Computed values

Task: estimate the r2SCAN+rVV10 result for Pnnm NiSb2(110) on R-3 SbI3(01-12) (remark: this method failed a lab check: work of separation).
Answer: work of separation 0.572 J/m²

Q: What does r2SCAN+rVV10 give for orthorhombic LiB₃O₅(100) covered by B3 AlSb(110), coincidence cell 2?
A: The work of separation is 0.531 J/m², the shortest distance across is 1.79 Å and the interface dipole is 0.594 eV.

Q: What does r2SCAN+rVV10 give for orthorhombic GeS(100) covered by tetragonal Ca₄As₂O(001)?
A: The work of separation is 0.802 J/m², the shortest distance across is 2.70 Å and the interface dipole is -1.03 eV.

Q: What does r2SCAN+rVV10 give for cubic CdS(111)A covered by rhombohedral Sb₂Te₃(0001)?
A: The work of separation is 0.375 J/m², the shortest distance across is 3.18 Å and the interface dipole is -0.450 eV.

Q: What does r2SCAN+rVV10 give for the Os(0001)–Ta₂C(011̄2) interface?
A: The work of separation is 4.33 J/m², the work of adhesion (at most twice the metal's surface energy) is 4.33 J/m², the contact angle is 79.1 degrees and the spacing is 2.02 Å.

Task: estimate the r2SCAN+rVV10 result for cubic PbSe(110) covered by cubic Mg₂Ge(110), coincidence cell 3.
Answer: work of separation 1.22 J/m², shortest distance across 2.71 Å and interface dipole 0.120 eV

Task: estimate the r2SCAN+rVV10 result for Immm V3B4(110) on Fm-3m Al(110).
Answer: work of separation 3.03 J/m², shortest distance across 2.13 Å and contact potential 0.680 eV

Task: estimate the r2SCAN+rVV10 result for rhombohedral KLaO₂(101̄4) covered by cubic AlP(100), coincidence cell 2.
Answer: work of separation 1.63 J/m², shortest distance across 1.78 Å and interface dipole 3.36 eV

Q: What does r2SCAN+rVV10 give for R-3m MgAl2Se4(0001) on F-43m CdTe(110)?
A: The work of separation is 0.150 J/m², the shortest distance across is 3.68 Å and the interface dipole is -0.100 eV.

Q: What does r2SCAN+rVV10 give for Pnma YScO3(100) on P21/m ZrSe3(001)?
A: The work of separation is 0.458 J/m², the shortest distance across is 3.18 Å and the interface dipole is 0.245 eV.

Q: What does r2SCAN+rVV10 give for orthorhombic ZrGeTe₄(010) covered by 3C-Ag(110) (remark: this method failed a lab check: work of separation)?
A: The work of separation is 0.724 J/m².

Task: estimate the r2SCAN+rVV10 result for P63/mmc Mg(0001) on I4/mcm W5Si3(101).
Answer: work of separation 2.39 J/m², shortest distance across 2.62 Å and contact potential -0.886 eV

Q: What does r2SCAN+rVV10 give for rhombohedral Sr₃P₂O₈(0001) covered by hexagonal GaN(101̄0)?
A: The work of separation is 0.850 J/m², the shortest distance across is 1.98 Å and the interface dipole is 3.92 eV.

Task: estimate the r2SCAN+rVV10 result for hexagonal Zr₃Al₃C₅(0001) covered by orthorhombic TiGe₂(010).
Answer: work of separation 2.05 J/m², shortest distance across 2.43 Å and contact potential 1.88 eV

Q: What does r2SCAN+rVV10 give for hexagonal WSe₂(0001) covered by rhombohedral CuInO₂(112̄0)?
A: The work of separation is 0.546 J/m², the shortest distance across is 2.86 Å and the interface dipole is 0.210 eV.

Q: What does r2SCAN+rVV10 give for rhombohedral CaGa₂As₂(112̄0) covered by cubic BaNbO₃(110) (remark: this method failed a lab check: work of separation)?
A: The work of separation is 1.17 J/m².

Q: What does r2SCAN+rVV10 give for hexagonal GaN(101̄0) covered by trigonal Hf₂N₂S(0001)?
A: The work of separation is 1.66 J/m², the shortest distance across is 2.06 Å and the interface dipole is 0.275 eV.

Q: What does r2SCAN+rVV10 give for orthorhombic BeSiN₂(010) covered by orthorhombic PtGe(101), coincidence cell 2 (remark: this method failed a lab check: work of separation)?
A: The work of separation is 1.79 J/m².

Q: What does r2SCAN+rVV10 give for cubic PbSe(100) covered by cubic RuTe₂(100)?
A: The work of separation is 0.496 J/m², the shortest distance across is 3.27 Å and the interface dipole is -0.0127 eV.

Task: estimate the r2SCAN+rVV10 result for B1 ThSe(100) covered by tetragonal WSi₂(001).
Answer: work of separation 2.26 J/m², shortest distance across 2.79 Å and contact potential 1.93 eV

Q: What does r2SCAN+rVV10 give for M'-type GdTaO₄(001) covered by orthorhombic ZnSiN₂(010)?
A: The work of separation is 2.71 J/m², the shortest distance across is 1.65 Å and the interface dipole is -0.0631 eV.

Task: estimate the r2SCAN+rVV10 result for monoclinic BiO₂(100) covered by face-centered cubic Pt(110) (remark: this method failed a lab check: work of separation).
Answer: work of separation 1.57 J/m²

Q: What does r2SCAN+rVV10 give for Nowotny–Juza LiZnP(110) covered by cubic ZnSe(110)?
A: The work of separation is 1.30 J/m², the shortest distance across is 2.37 Å and the interface dipole is 0.800 eV.

Task: estimate the r2SCAN+rVV10 result for CrB-type NiB(010) covered by body-centered cubic Na(110), coincidence cell 2.
Answer: work of separation 1.46 J/m², shortest distance across 2.75 Å and contact potential -2.19 eV

Q: What does r2SCAN+rVV10 give for cubic MgAu(100) covered by body-centered cubic Na(100)?
A: The work of separation is 1.61 J/m², the shortest distance across is 2.95 Å and the contact potential is -2.19 eV.

Q: What does r2SCAN+rVV10 give for Fm-3m MgSe(100) on Pm-3m PbTiO3(100), fit 2?
A: The work of separation is 0.697 J/m², the shortest distance across is 2.10 Å and the interface dipole is 0.648 eV.

Task: estimate the r2SCAN+rVV10 result for TiO₂(112) (I4₁/amd) covered by orthorhombic Bi₂S₃(100).
Answer: work of separation 0.334 J/m², shortest distance across 2.59 Å and interface dipole -0.606 eV

Q: What does r2SCAN+rVV10 give for orthorhombic Sr₃P₄(110) covered by spinel ZnCr₂O₄(100)?
A: The work of separation is 1.91 J/m², the shortest distance across is 2.33 Å and the interface dipole is 1.54 eV.

Task: estimate the r2SCAN+rVV10 result for P6/mmm BaAg5(10-10) on C2/m Ga2O3(100) (remark: this method failed a lab check: work of separation).
Answer: work of separation 1.23 J/m²

Task: estimate the r2SCAN+rVV10 result for cubic Ba₂MgWO₆(110) covered by cubic AlAs(110).
Answer: work of separation 0.967 J/m², shortest distance across 1.80 Å and interface dipole 1.60 eV

Q: What does r2SCAN+rVV10 give for hexagonal Pt₂B(0001) covered by face-centered cubic Au(111)?
A: The work of separation is 3.30 J/m², the shortest distance across is 2.88 Å and the contact potential is -0.204 eV.

Task: estimate the r2SCAN+rVV10 result for cubic InP(110) covered by orthorhombic KAs(010).
Answer: work of separation 0.500 J/m², shortest distance across 2.78 Å and interface dipole -2.33 eV